Sr₂Pd₅Ag₅ in Pmmm, #47; r2SCAN; number of electrons in occupied 4d states per Pd atom 9.5; occupied Pd 4d band centre relative to E_F -2.17 eV; number of electrons in occupied 4d states per Ag atom 9.9; occupied Ag 4d band centre relative to E_F -4.74 eV
Rb₂KPaI₈ in P1̄, #2; r2SCAN+rVV10; number of electrons in occupied 4p states per Rb atom 6.0; occupied Rb 4p band center relative to the valence band maximum -9.91 eV; number of electrons in occupied 3p states per K atom 6.0; occupied K 3p band center relative to the valence band maximum -13.11 eV; number of electrons in occupied 6d states per Pa atom 2.8; number of electrons in occupied 5f states per Pa atom 1.7
NiPtTe₃ in R3̄m, #166; r2SCAN+rVV10; number of electrons in occupied 5p states per Te atom 4.1; occupied Te 5p band centre relative to E_F -3.90 eV
Sc₆Co₂Sb in Immm, #71; r2SCAN; number of electrons in occupied 3d states per Sc atom 1.9; occupied Sc 3d band centre relative to E_F -1.62 eV; number of electrons in occupied 3d states per Co atom 8.0; occupied Co 3d band centre relative to E_F -1.91 eV; number of electrons in occupied 5s states per Sb atom 1.6; occupied Sb 5s band centre relative to E_F -10.45 eV
Cs₃BiF in P2₁/c, #14; r2SCAN+rVV10; number of electrons in occupied 5p states per Cs atom 5.9; occupied Cs 5p band center relative to the valence band maximum -10.14 eV; number of electrons in occupied 6s states per Bi atom 1.8; occupied Bi 6s band center relative to the valence band maximum -9.63 eV; number of electrons in occupied 6p states per Bi atom 4.3; occupied Bi 6p band center relative to the valence band maximum -0.95 eV
Bi2(SeO4)(TeO3)2 in C2/c; r2SCAN; number of electrons in occupied 5p states per Te atom 1.9; occupied Te 5p band center relative to the valence band maximum -3.78 eV; number of electrons in occupied 4p states per Se atom 1.4; occupied Se 4p band center relative to the valence band maximum -5.56 eV; number of electrons in occupied 2p states per O atom 5.0; occupied O 2p band center relative to the valence band maximum -2.39 eV
ZnFe2(PO4)2 in C2/c; r2SCAN+U; number of electrons in occupied 2p states per O atom 5.1; occupied O 2p band center relative to the valence band maximum -4.79 eV
In8Ga2Bi in C2/m; r2SCAN; number of electrons in occupied 5s states per In atom 1.3; occupied In 5s band centre relative to E_F -4.60 eV; number of electrons in occupied 5p states per In atom 1.7; occupied In 5p band centre relative to E_F -3.64 eV; number of electrons in occupied 4s states per Ga atom 1.3; occupied Ga 4s band centre relative to E_F -5.53 eV
KRuAsO6 in P312; r2SCAN; number of electrons in occupied 4p states per As atom 1.1; occupied As 4p band center relative to the valence band maximum -6.10 eV; number of electrons in occupied 2p states per O atom 4.8; occupied O 2p band center relative to the valence band maximum -3.57 eV
Sc₄SiC₂Bi in P6̄m2, #187; r2SCAN; number of electrons in occupied 3d states per Sc atom 1.7; number of electrons in occupied 3p states per Si atom 3.0; occupied Si 3p band centre relative to E_F -1.99 eV; number of electrons in occupied 2p states per C atom 3.5; occupied C 2p band centre relative to E_F -2.13 eV; number of electrons in occupied 6s states per Bi atom 1.8
iron palladium in P4/nmm, #129; r2SCAN; number of electrons in occupied 3d states per Fe atom 6.6; occupied Fe 3d band centre relative to E_F -3.38 eV; number of electrons in occupied 4d states per Pd atom 9.3; occupied Pd 4d band centre relative to E_F -3.13 eV
MgAu3 in P63/mmc; r2SCAN; number of electrons in occupied 5d states per Au atom 9.8; occupied Au 5d band centre relative to E_F -4.69 eV
Cs3BaMg2Br9 in P-3m1; r2SCAN+rVV10; number of electrons in occupied 5p states per Cs atom 6.0; occupied Cs 5p band center relative to the valence band maximum -6.69 eV; number of electrons in occupied 5p states per Ba atom 6.0; occupied Ba 5p band center relative to the valence band maximum -11.06 eV; number of electrons in occupied 4p states per Br atom 5.8; occupied Br 4p band center relative to the valence band maximum -1.18 eV
Tl₃AgNp₂S₆ in C2/m, #12; r2SCAN+rVV10; number of electrons in occupied 6s states per Tl atom 1.9; occupied Tl 6s band center relative to the valence band maximum -4.39 eV; number of electrons in occupied 6p states per Tl atom 0.9; number of electrons in occupied 4d states per Ag atom 9.9; occupied Ag 4d band center relative to the valence band maximum -3.08 eV; number of electrons in occupied 6d states per Np atom 2.3
BaPtO₂ in Cmcm, #63; r2SCAN; number of electrons in occupied 5p states per Ba atom 5.9; occupied Ba 5p band center relative to the valence band maximum -13.17 eV; number of electrons in occupied 5d states per Pt atom 8.4; occupied Pt 5d band center relative to the valence band maximum -3.48 eV; number of electrons in occupied 2p states per O atom 5.0; occupied O 2p band center relative to the valence band maximum -4.50 eV
HfPd2Ga2 in Pmmn; r2SCAN; number of electrons in occupied 5d states per Hf atom 2.9; occupied Hf 5d band centre relative to E_F -2.46 eV; number of electrons in occupied 4d states per Pd atom 9.2; occupied Pd 4d band centre relative to E_F -3.59 eV; number of electrons in occupied 4s states per Ga atom 1.1; occupied Ga 4s band centre relative to E_F -6.81 eV
Ba2Au7As in P-4m2; r2SCAN; number of electrons in occupied 5p states per Ba atom 6.0; occupied Ba 5p band centre relative to E_F -13.69 eV; number of electrons in occupied 5d states per Au atom 9.8; occupied Au 5d band centre relative to E_F -4.20 eV; number of electrons in occupied 4s states per As atom 1.9; occupied As 4s band centre relative to E_F -11.05 eV
Ti₃TaIn₂ in P3̄m1, #164; r2SCAN; number of electrons in occupied 3d states per Ti atom 2.9; occupied Ti 3d band centre relative to E_F -1.27 eV; number of electrons in occupied 5d states per Ta atom 4.2; occupied Ta 5d band centre relative to E_F -1.26 eV; number of electrons in occupied 5s states per In atom 1.1; occupied In 5s band centre relative to E_F -6.20 eV
PbMgOsO₆ in P312, #149; r2SCAN; number of electrons in occupied 2p states per O atom 4.9; occupied O 2p band centre relative to E_F -3.59 eV
Mg₃Se₂S in Immm, #71; r2SCAN; number of electrons in occupied 4p states per Se atom 5.4; occupied Se 4p band center relative to the valence band maximum -2.07 eV; number of electrons in occupied 3p states per S atom 5.5; occupied S 3p band center relative to the valence band maximum -2.43 eV
CuHfZrS4 in Imma; r2SCAN; number of electrons in occupied 3d states per Cu atom 9.7; occupied Cu 3d band centre relative to E_F -2.76 eV; number of electrons in occupied 5d states per Hf atom 2.7; number of electrons in occupied 4d states per Zr atom 2.8; number of electrons in occupied 3p states per S atom 4.7; occupied S 3p band centre relative to E_F -4.61 eV
TiNiBi in Pmma, #51; r2SCAN+rVV10; number of electrons in occupied 6p states per Bi atom 3.4; occupied Bi 6p band centre relative to E_F -2.78 eV
SrLa2YSe4 in P2/m; r2SCAN+rVV10; number of electrons in occupied 5d states per La atom 2.2; number of electrons in occupied 4f states per La atom 0.2; occupied La 4f band centre relative to E_F -2.48 eV; number of electrons in occupied 4d states per Y atom 2.1; number of electrons in occupied 4p states per Se atom 4.7; occupied Se 4p band centre relative to E_F -4.55 eV
Ca₂GaN in P2₁/m, #11; r2SCAN; number of electrons in occupied 4s states per Ga atom 1.4; occupied Ga 4s band centre relative to E_F -5.77 eV; number of electrons in occupied 4p states per Ga atom 2.3; occupied Ga 4p band centre relative to E_F -1.91 eV; number of electrons in occupied 2p states per N atom 4.9; occupied N 2p band centre relative to E_F -1.54 eV